Simulation summary

bare Ru(0001), surface Ru atom (bonded to H and 9 Ru; level with the adsorbate-free surface's top heavy atom; one of 4 alike) beside the adsorbed product of the step Ru(dmbd)(CO)3 → C9H9O3Ru* + H* (Ru(dmbd)(CO)3 dissociates at a C-H bond of one of the diene's methyls; dmbd = 2,3-dimethylbutadiene), coverage 0.99 per nm² by r²SCAN on r²SCAN+rVV10 geometries (remark: the product may have lower forms) => Bader charge on Ru in the ground state 0.04 e, Bader charge on Ru in the core-hole state, including the charge of the hole -0.25 e, initial-state ΔBE(Ru 3d5/2) range across like atoms (max − min) 0.07 eV
compacted amorphous SiO$_2$, one He atom by transition-state theory on rev-vdW-DF2 on r²SCAN+rVV10 geometries (remark: not checked against measurements; the glass is a bond-switching model; uncertain by an order of magnitude or more; a real film may be far more permeable) => 5-cell median of log₁₀ permeability at 25 °C in the dilute limit, with permeability in mol·m/(m²·s·Pa) -22.8, 5-cell median of log₁₀ permeability at 200 °C in the dilute limit, with permeability in mol·m/(m²·s·Pa) -19.3, 5-cell median of log₁₀ permeability at 400 °C in the dilute limit, with permeability in mol·m/(m²·s·Pa) -17.5, 5-cell median of log₁₀ permeability at 900 °C in the dilute limit, with permeability in mol·m/(m²·s·Pa) -15.6
otherwise hydrogen-terminated Ge(110) surface, reaction SiH3Cl(g) → SiH2Cl* + H* (dissociative adsorption) at two bonded surface atoms (bare Ge and bare Ge), surface cell area 1.36 nm² by r²SCAN+rVV10 (remark: not checked against measurements) => pre-reaction adsorption energy, negative when bound -0.36 eV, energy of the product relative to the separated reactants -1.69 eV
PH$_2$PH⁻ formation by electron attachment to gas-phase P$_2$H$_4$ with loss of a neutral hydrogen atom, parent molecule: diphosphane by CCSD(T)//ωB97X-D3(BJ) (remark: not checked against measurements) => reaction threshold energy from thermochemistry at 0 K 1.74 eV
InGaZnO$_4$ (amorphous, low density, 4.75 g/cm³), O atom (bonded to 1 In, 1 Ga and 1 Zn at 1.82 to 2.07 Å) (the higher in coupling of 2 such), quenched sample no. 6, free of defects by r2SCAN (remark: such values missed their lab check; a learned potential made the glass) => electric quadrupole coupling constant C_Q of the O-17 nucleus 5.48 MHz, electric field gradient asymmetry parameter 0.02
the gas-phase dissociation Mg(NH2)2 → Mg(NH2) + NH2 by CCSD(T)//ωB97X-D3(BJ) (remark: not checked against measurements) => BDE at 0 K 3.63 eV
reaction Rh(acac)2* + O* → Rh(acac)* + CH3C(O)2CHC(CH3)O* on Rh(211), acac: acetylacetonate by optB88-vdW//rev-vdW-DF2 (remark: the same calculation in rev-vdW-DF2 missed its lab check; DFT didn't follow the whole path; further bonds break past the saddle) => E$_{TS}$ − E$_{IS}$, with the reactants adsorbed separately as the initial state 1.77 eV
an isolated pair of neutral Ti and Fe atoms, lowest electronic state found by scalar-relativistic r²SCAN => E$_{HOMO}$ at R = 0.2 Å -2.66 eV, E$_{HOMO}$ at R = 0.25 Å -5.63 eV, E$_{HOMO}$ at R = 0.3 Å -5.60 eV, E$_{HOMO}$ at R = 0.35 Å -5.18 eV, E$_{HOMO}$ at R = 0.4 Å -4.98 eV, E$_{HOMO}$ at R = 0.45 Å -4.25 eV
gas-phase formation of RhH(CO)$_2$ and Al(CH$_3$)$_2$Cl from RhCl(CO)$_2$ and AlH(CH$_3$)$_2$ via ligand exchange by r²SCAN-D4//ωB97X-D3(BJ) (remark: not checked against measurements) => enthalpy of reaction at 298 K -80.2 kJ mol⁻¹
[La(C$_2$H$_4$O$_7$P$_2$)(H$_2$O)$_5$]- in aqueous media, distorted dodecahedral, singlet, ligand bound by 3 phosphoryl O, protonated at alcohol O; ligand, in any protonation state: 1-hydroxyethane-1,1-diphosphonate by B3LYP-D4/C-PCM with no outer waters => shortest bond length from La to the ligand's phosphoryl O 2.479 Å, longest bond length from La to the ligand's phosphoryl O 2.617 Å, shortest La–O$_w$ bond distance 2.634 Å, length of the longest lanthanum–water bond 2.701 Å
PH$_3$⁺ + Rh + 2e⁻ fragmentation channel of gas-phase Rh(PH$_3$) under electron ionization by CCSD(T)//ωB97X-D3(BJ) (remark: not checked against measurements; a ground state's spin is unsure; an atom's spin-orbit lowering may be too small) => reaction threshold energy from thermochemistry at 0 K 11.65 eV
amorphous oxide of Ga and Zn in the atomic ratio 2:1, Ga atom (neighbours O at 1.86, 1.97, 1.99 and 1.99 Å; H at 1.62 Å; nearest metal Ga at 2.69 Å; 1.62 Å from the defect) at an O vacancy holding one H (charge -1; as H on metal; the missing O was bonded to 3 Ga; nearest metals Ga at 1.8 Å, Ga at 2.4 Å, Ga at 2.5 Å, Ga at 2.6 Å and Zn at 3.0 Å) by r²SCAN ΔSCF (remark: not checked against measurements; a learned potential made the glass; metals trap two of the electrons, and in HSE06 such forms are almost never as stable as charge +1; without the cell's charged background, about 0.2 eV higher per unit of positive charge) => gallium 2p core-level binding energy minus its mean value in the film without defects -0.83 eV
α-aluminum trifluoride (space group R$\bar{3}$c), substitutional Mo on the Al site (Mo$_\text{Al}$) by r²SCAN with HSE06 band edges (remark: less sure for a partly filled d or f shell; an unsure finite-size correction; the host's gap may be too narrow) => double donor level (1+/2+) above E$_v$ 2.47 eV, double donor level (1+/2+) below E$_c$ 8.05 eV
TiN (titanium mononitride) (space group Fm$\bar{3}$m), (100) face, without surface reconstruction by r²SCAN+rVV10 on rescaled PBEsol geometries (remark: not checked against measurements) => surface energy γ 1.8 J/m^2
ZrSi2-type LuGe$_2$, at the r2SCAN equilibrium geometry, lattice constants ordered c < a < b by r²SCAN + spin-orbit coupling => areal ballistic conductance for transport normal to the (001) plane 0.710 ×10¹⁵ S/m², areal ballistic conductance for transport normal to the (100) plane 0.606 ×10¹⁵ S/m², areal ballistic conductance for transport normal to the (010) plane 0.385 ×10¹⁵ S/m², areal ballistic conductance for transport normal to the (110) plane 0.598 ×10¹⁵ S/m², areal ballistic conductance for transport normal to the (101) plane 0.636 ×10¹⁵ S/m², areal ballistic conductance for transport normal to the (011) plane 0.699 ×10¹⁵ S/m²
gas-phase reaction between WOF$_4$ and SiCl$_2$ yielding the insertion product WO(SiCl$_2$F)F$_3$ by transition-state theory with Eckart tunneling on ωB97M-V//ωB97X-D3(BJ) (remark: this method missed its lab check on rates; overstated, as the saddle lies below the reactants; may be far slower at low pressure) => high-pressure-limit log₁₀(reaction efficiency per collision) at 100 °C -4.1, high-pressure-limit log₁₀(reaction efficiency per collision) at 200 °C -4.4, high-pressure-limit log₁₀(reaction efficiency per collision) at 300 °C -4.5, high-pressure-limit log₁₀(reaction efficiency per collision) at 400 °C -4.6
amorphous WO3 with 4.1 OH per nm² (a model of tungsten's native oxide) versus amorphous SiO2 with 4.1 OH per nm², initial uptake of bis(tert-butylimido)bis(dimethylamido)molybdenum with no inhibitor, precursor at 10 Pa by transition-state theory on optB88-vdW//r²SCAN+rVV10 (no better than guessing on published processes) (remark: r2SCAN+rVV10 missed its lab check on sticking probabilities; first steps on ideal surfaces, not a film's selectivity; one patch of a glass that a learned potential made; the slab has a lower form; this approach missed its lab check on selectivity; uptake on SiO2 may be too high; uptake on oxidised W may be too high) => log10 of the uptake rate on oxidised W over that on SiO$_2$ at 150 °C 0.0, log10 of the uptake rate on oxidised W over that on SiO$_2$ at 250 °C 0.0, log10 of the uptake rate on oxidised W over that on SiO$_2$ at 350 °C 0.0
the Σ59 (553)[1-10] symmetric tilt grain boundary in bcc Mo by PBEsol (remark: not checked against measurements) => work of separation 4.72 J/m^2
Ta (tantalum metal) (space group Im$\bar{3}$m), relaxed (112)[$\bar{1}$$\bar{1}$1] shear, constant hydrostatic P = 4 GPa, stress and strain measured from the pressurized state by r2SCAN => length of the most stretched Ta–Ta bond at 0% shear strain 3.282 Å, length of the most stretched Ta–Ta bond at 1.4% shear strain 3.306 Å, length of the most stretched Ta–Ta bond at 3.5% shear strain 3.343 Å, length of the most stretched Ta–Ta bond at 7% shear strain 3.403 Å, length of the most stretched Ta–Ta bond at 10.5% shear strain 3.465 Å, length of the most stretched Ta–Ta bond at 14% shear strain 3.518 Å
decomposition of adsorbed Al(N(CH$_3$)$_2$)2I to adsorbed Al(N(CH$_3$)$_2$)I and adsorbed N(CH$_3$)$_2$ on the Al-terminated (110) surface of γ-TiAl by harmonic transition-state theory on optB88-vdW//rev-vdW-DF2 (remark: the same calculation in rev-vdW-DF2 missed its lab check on barriers) => log10 k$_f$(200 °C) in s⁻¹ 5.2, log10 k$_f$(300 °C) in s⁻¹ 6.6, log10 k$_f$(400 °C) in s⁻¹ 7.6, log10 of the reverse rate coefficient in s⁻¹ per surface site at 300 °C, for unit coverages of the reacting species 6.4, log10 of the fraction of gas-phase collisions with the surface that lead to reaction at 300 °C 0.0
H-terminated Si(111) (one H per surface Si atom), etch step (*Si)GeH2F + HCl(g) → *SiH + GeH2ClF(g) (HCl breaking the last Ge-Si back bond), 1.15 nm² supercell by HSE06-D3(BJ)//r²SCAN+rVV10 (remark: its k-points omit Γ, so the gap may be too wide) => calculated E$_g$ of the thin slab before reaction, surface states included 1.85 eV, position of the slab's highest filled level prior to reaction, with the vacuum level set to zero -5.49 eV, lowest unoccupied level of the slab relative to the vacuum level before reaction -3.63 eV, calculated electronic gap of the thin slab model at the TS geometry, counting surface states 1.85 eV, calculated E$_{LUMO}$ − E$_{HOMO}$ of the reacted thin slab (surface states counted, any gas product removed) 1.85 eV, E$_{HOMO}$ of the reacted slab (E$_{vac}$ = 0, any gas product removed) -5.27 eV
porous organosilicate glass (SiCOH) with a CH3:Si ratio of 2:3 (Si$_{27}$C$_{18}$O$_{45}$H$_{54}$ model), one CO molecule, at one supercell's bottleneck, with a closest C–H contact of 2.77 Å and its centre 2.83 Å from the nearest atom of the empty host by r²SCAN+rVV10 (remark: the glass is a bond-switching model; the top is approximate, as no saddle converged) => length of the jump through the saddle point 2.1 Å, maximum net host-atom displacement Δr$_{max}$ for the jump 0.2 Å, hopping barrier for that one jump from its shallower minimum, using coarser settings 0.00 eV, energy barrier for that single jump from its lower-energy side at coarser settings 0.05 eV
amorphous In-Ga-Zn oxide (In:Ga:Zn = 1:3:2), O atom (bonded to 2 Ga and 1 Zn; 3.31 Å from the defect) at an O vacancy holding one H (charge -1; as H on metal; the missing O was bonded to 1 In, 1 Ga and 1 Zn; nearest metals Zn at 1.5 Å, Ga at 1.6 Å, In at 2.4 Å, Ga at 3.1 Å and Zn at 3.3 Å) by r2SCAN (remark: not checked against measurements; a learned potential made the glass; the structure isn't a minimum in HSE06; metals trap two of the electrons, and in HSE06 such forms are almost never as stable as charge +1; without the cell's charged background, about 0.2 eV higher per unit of positive charge; with the core hole its sign may differ) => initial-state ΔBE(O 1s) vs. the O mean in the defect-free film 0.27 eV, change in the atom's initial-state O 1s binding energy on introducing the defect 0.13 eV
gas-phase reaction GaH2(SiH3) → GaH + SiH4 by r²SCAN-D4//PBE0-D3(BJ) (remark: not checked against measurements) => single-step barrier height in enthalpy at 298 K 141.8 kJ mol⁻¹
freestanding rutile-type GeO$_2$ (P42/mnm) nanosheet with (001) faces and a thickness of 7 cation layers, clean surface by r²SCAN+rVV10 (remark: not checked against measurements) => tensile (+) or compressive (−) surface stress along the cell's 4.40 Å axis 4.80 N/m, surface stress perpendicular to the 4.40 Å cell edge (tensile positive) 4.81 N/m, magnitude of the surface shear stress along the 4.40 Å cell edge 6.79 N/m
NH$_2$/NH-terminated amorphous Si$_3$N$_4$ (4.3 NH$_2$/nm², 4.3 NH/nm²), reaction [C5HF6O2]* + Hf(NMe2)4 → NMe2* + [C5HF6O2]Hf(NMe2)3 (Hf(NMe2)4 = tetrakis(dimethylamido)hafnium) at a full inhibitor layer of hexafluoroacetylacetone (enol) (bound by Hhfac + NH2* → C5HO2F6* + NH3; 1.7 per nm²), less one molecule per cell,, 1.16 nm² surface unit cell by HSE06-D3(BJ)//r²SCAN+rVV10 (remark: not checked against measurements; its edge-sharing tetrahedra may be unusually reactive; one patch of a glass that a learned potential made; the slab has a lower form) => reaction energy to the adsorbed products, relative to the separated reactants -1.89 eV, reaction energy from the separated reactants to the separated products -0.88 eV
zinc-blende aluminum arsenide (space group F$\bar{4}$3m), substitutional P on the Al site (P$_\text{Al}$), neutral defects at 1e20 cm⁻³ by PBEsol (partly with r²SCAN force constants) + T-matrix and Boltzmann transport (remark: the same calculation in r2SCAN missed its lab check; from a small supercell, whose images affect the defect strongly; the force constants are rough) => LTC at 300 K with a 20 nm boundary MFP 5.91 W m⁻¹ K⁻¹, LTC at 300 K with a 100 nm boundary MFP 11.0 W m⁻¹ K⁻¹, LTC at 300 K with a 1000 nm boundary MFP 16.8 W m⁻¹ K⁻¹
pristine Cu(111), full inhibitor layer of butyltrihydroxysilane (bound by Si(nBu)(OH)3 → SiC4H11O3* + ½ H2), 1.48 nm² periodic slab, molecular surface concentration 5.4 nm⁻² by RPBE//r²SCAN+rVV10 (remark: r2SCAN+rVV10 missed its lab check on layers' densities and losses) => average energy change of the reaction per molecule 1.05 eV, ΔE$_{rxn}$ for re-adsorbing the most weakly bound molecule 2.17 eV
SiO$_2$-covered 4H-SiC(1$\bar{1}$00), Si atom (bonded to 4 O at 1.61 to 1.65 Å; 4.3 Å into the amorphous SiO2 from the interface) in a stack by HSE06 (remark: one small model of the interface) => Si IAO charge (ground state) 1.84 e
HfBr$_3$ + Cl⁻ channel of DEA to gaseous HfClBr$_3$ by r²SCAN-D4//ωB97X-D3(BJ) (remark: not checked against measurements) => reaction threshold energy from thermochemistry at 0 K 1.66 eV
Ga$_2$O$_3$(010) (β phase, bare surface), ligand transfer O* + COCl2 → O-COCl* + Cl*, which hands Cl to a top Ga atom (originally bonded to 3 O), surface unit cell of 1.37 nm² by transition-state theory on rev-vdW-DF2//r²SCAN+rVV10 (remark: not checked against measurements; the surface is metastable, as it has a lower form) => common logarithm of the reaction frequency per free site in s⁻¹ at 350 °C, gas supplied at 1 Torr 4.1, log10 of the rate constant (s⁻¹) from the adsorbed state at 150 °C 9.5, log10 of the rate constant (s⁻¹) from the adsorbed state at 250 °C 10.0, log10 of the rate constant (s⁻¹) from the adsorbed state at 350 °C 10.3
bare ($\bar{1}$11) surface of monoclinic HfO$_2$, C atom (bonded to H and 2 C) of intact adsorbed hexafluoroacetylacetone (enol), adsorption density 0.76 nm⁻² by r²SCAN+rVV10 (remark: at best metastable, as a reacted form is lower) => carbon–hydrogen bond length 1.08 Å, minimum C–C bond length 1.35 Å, largest bond length d(C–C) 1.49 Å, perpendicular height above the outermost heavy atom of the adsorbate-free substrate 2.0 Å